According to r2SCAN+rVV10, I4/mmm Hf3Te2(001) on I4/mmm NbPd3(001) has a work of separation W_sep of 1.43 J m-2, a shortest interatomic distance across the interface of 2.54 Å and a contact potential of -0.744 eV.
According to r2SCAN+rVV10, I4/mmm In(101) on Pm-3m YPd3(111) has a work of separation W_sep of 2.38 J m-2, a shortest interatomic distance across the interface of 2.71 Å and a contact potential of -0.169 eV.
At the r2SCAN+rVV10 with HSE06 band edges level, cubic Au(110) on top of cubic RbAu(110) (remark: this method failed a lab check: a barrier's change between two metals on one substrate) shows a Schottky barrier height for electrons of -0.116 eV and a Schottky barrier height for holes of 0.296 eV.
At the HSE06 + SOC level, MgTe/CdSe0.125Te0.875 on a (110) CdTe substrate shows a ΔEc (CdSe0.125Te0.875 relative to MgTe) of -1.14 eV, a ΔEv (MgTe relative to CdSe0.125Te0.875) of -0.634 eV, a calculated bandgap of MgTe of 2.89 eV and a calculated bandgap of CdSe0.125Te0.875 of 1.12 eV.
According to r²SCAN, SiB3 (space group No. 74) has a work of adhesion Wad on Mg(0001) (r2SCAN) of 1.21 J m-2, an interfacial energy with Mg(0001) (r2SCAN) of 1.46 J m-2 and a r2SCAN wetting ratio with Mg(0001) of 0.99.
According to r2SCAN+rVV10, the tetragonal W5Si3(110)/hexagonal WC(11-20) interface has a work of separation W_sep of 4.73 J m-2, a shortest interatomic distance across the interface of 2.11 Å and a contact potential of -0.211 eV.
At the r2SCAN+rVV10 with HSE06 band edges level, tetragonal WO3(001) covered by monoclinic La2Si2O7(011) shows a ΔEv (La2Si2O7 relative to WO3) of 1.04 eV and a ΔEc (La2Si2O7 relative to WO3) of 6.33 eV.
At the r2SCAN+rVV10 level, the hexagonal Pd2Si(10-10)/orthorhombic Cu2GeTe3(101) interface, lattice match 2 shows a work of separation W_sep of 1.79 J m-2, a shortest interatomic distance across the interface of 2.33 Å and a contact potential of 0.140 eV.